Simulation summary

According to r2SCAN+rVV10, cubic Cs2SrCaI6 [Fm-3m] has an electron density-of-states effective mass of 1.4 mₑ, an effective density of states for electrons at T = 300 K of 4.1e+19 cm⁻³, an energy difference between the first and second conduction bands of 0.00 eV, an effective mass (holes) of 1.4 mₑ, a valence-band density-of-states effective mass of 5.7 mₑ and a 300 K effective density of valence-band states NV of 3.4e+20 cm⁻³.
At the r2SCAN+rVV10 level, monoclinic C6H6OS4 [Cc] shows an electron density-of-states effective mass of 5.4 mₑ, an effective density of states for electrons at T = 300 K of 3.1e+20 cm⁻³, an energy difference between the first and second conduction bands of 0.00 eV, an effective mass (holes) of 3.5 mₑ, a valence-band density-of-states effective mass of 5.3 mₑ and a 300 K effective density of valence-band states NV of 3.1e+20 cm⁻³.
According to r2SCAN+rVV10, triclinic C18H24CuN2O12 [P-1] has an electron density-of-states effective mass of 7.5 mₑ, an effective density of states for electrons at T = 300 K of 5.2e+20 cm⁻³, a separation between the lowest conduction band and the next one of the same spin of 0.42 eV, a spin splitting between the conduction band edges of 0.01 eV, a valence-band density-of-states effective mass of 14 mₑ and a 300 K effective density of valence-band states NV of 1.4e+21 cm⁻³.
At the r2SCAN+U level, tetragonal NbVO4 [I41/a] shows an electron density-of-states effective mass of 4.1 mₑ, an effective density of states for electrons at T = 300 K of 2.1e+20 cm⁻³, a separation between the lowest conduction band and the next one of the same spin of 0.00 eV, a spin splitting between the conduction band edges of 0.31 eV, an effective mass (holes) of 2.3 mₑ and a valence-band density-of-states effective mass of 3.4 mₑ.
At the r2SCAN+rVV10 level, orthorhombic Pu2SeS2 [Immm] shows an electron density-of-states effective mass of 16 mₑ, an effective density of states for electrons at T = 300 K of 1.6e+21 cm⁻³, a separation between the lowest conduction band and the next one of the same spin of 0.00 eV, an effective mass (holes) of 32 mₑ, a valence-band density-of-states effective mass of 21 mₑ and a 300 K effective density of valence-band states NV of 2.4e+21 cm⁻³.
At the r2SCAN meta-GGA level, rhombohedral MgGa2O4 [R3m] shows an electron density-of-states effective mass of 0.28 mₑ, an effective density of states for electrons at T = 300 K of 3.8e+18 cm⁻³, an energy difference between the first and second conduction bands of 3.04 eV, an effective mass (holes) of 4.3 mₑ, a valence-band density-of-states effective mass of 4.6 mₑ and a 300 K effective density of valence-band states NV of 2.5e+20 cm⁻³.
According to r2SCAN meta-GGA, orthorhombic Rb2O2H2SeCl4 [Cmc21] has an electron density-of-states effective mass of 2.9 mₑ, an effective density of states for electrons at T = 300 K of 1.3e+20 cm⁻³, an energy difference between the first and second conduction bands of 0.00 eV, an effective mass (holes) of 2.2 mₑ, a valence-band density-of-states effective mass of 2.5 mₑ and a 300 K effective density of valence-band states NV of 9.9e+19 cm⁻³.
At the r2SCAN meta-GGA level, orthorhombic Ca3SiH2 [Cmcm] shows an electron density-of-states effective mass of 0.43 mₑ, an effective density of states for electrons at T = 300 K of 7.1e+18 cm⁻³, an energy difference between the first and second conduction bands of 0.60 eV, an effective mass (holes) of 0.68 mₑ, a valence-band density-of-states effective mass of 1.1 mₑ and a 300 K effective density of valence-band states NV of 3e+19 cm⁻³.
At the r2SCAN meta-GGA level, trigonal CsLiRhF6 [P312] shows an electron density-of-states effective mass of 17 mₑ, an effective density of states for electrons at T = 300 K of 1.8e+21 cm⁻³, a separation between the lowest conduction band and the next one of the same spin of 2.33 eV, a spin splitting between the conduction band edges of 2.20 eV, an effective mass (holes) of 25 mₑ and a valence-band density-of-states effective mass of 11 mₑ.
According to r2SCAN meta-GGA, orthorhombic Rb2NiPd2S4 [Fmmm] has an electron density-of-states effective mass of 1.7 mₑ, an effective density of states for electrons at T = 300 K of 5.5e+19 cm⁻³, an energy difference between the first and second conduction bands of 0.43 eV, an effective mass (holes) of 18 mₑ, a valence-band density-of-states effective mass of 16 mₑ and a 300 K effective density of valence-band states NV of 1.6e+21 cm⁻³.
According to r2SCAN+rVV10, C24H23BrO3 [P1] has an electron density-of-states effective mass of 6.7 mₑ, an effective density of states for electrons at T = 300 K of 4.4e+20 cm⁻³, an energy difference between the first and second conduction bands of 0.38 eV, an effective mass (holes) of 8.9 mₑ, a valence-band density-of-states effective mass of 6.7 mₑ and a 300 K effective density of valence-band states NV of 4.3e+20 cm⁻³.
At the r2SCAN+rVV10 level, triclinic C14H14BrF3O2 [P-1] shows an electron density-of-states effective mass of 3.1 mₑ, an effective density of states for electrons at T = 300 K of 1.4e+20 cm⁻³, an energy difference between the first and second conduction bands of 0.14 eV, an effective mass (holes) of 15 mₑ, a valence-band density-of-states effective mass of 11 mₑ and a 300 K effective density of valence-band states NV of 9.5e+20 cm⁻³.
At the r2SCAN+rVV10 level, K2Y2TiS6 [C2/m] shows an electron density-of-states effective mass of 3.6 mₑ, an effective density of states for electrons at T = 300 K of 1.7e+20 cm⁻³, an energy difference between the first and second conduction bands of 0.07 eV, an effective mass (holes) of 0.77 mₑ, a valence-band density-of-states effective mass of 1.4 mₑ and a 300 K effective density of valence-band states NV of 4.3e+19 cm⁻³.
According to r2SCAN+U+rVV10, monoclinic RbCoFeCl6 [C2] has an electron density-of-states effective mass of 14 mₑ, an effective density of states for electrons at T = 300 K of 1.4e+21 cm⁻³, a separation between the lowest conduction band and the next one of the same spin of 0.00 eV, a spin splitting between the conduction band edges of 3.36 eV, an effective mass (holes) of 6.3 mₑ and a valence-band density-of-states effective mass of 7.3 mₑ.
According to r2SCAN+rVV10, tetragonal CsTlGeBr4 [I4mm] has an electron density-of-states effective mass of 0.91 mₑ, an effective density of states for electrons at T = 300 K of 2.2e+19 cm⁻³, an energy difference between the first and second conduction bands of 0.00 eV, an effective mass (holes) of 0.15 mₑ, a valence-band density-of-states effective mass of 0.55 mₑ and a 300 K effective density of valence-band states NV of 1e+19 cm⁻³.
According to r2SCAN meta-GGA, tetragonal NaVN2 [I-42d] has an electron density-of-states effective mass of 1.7 mₑ, an effective density of states for electrons at T = 300 K of 5.6e+19 cm⁻³, an energy difference between the first and second conduction bands of 0.34 eV, an effective mass (holes) of 1.9 mₑ, a valence-band density-of-states effective mass of 4.7 mₑ and a 300 K effective density of valence-band states NV of 2.6e+20 cm⁻³.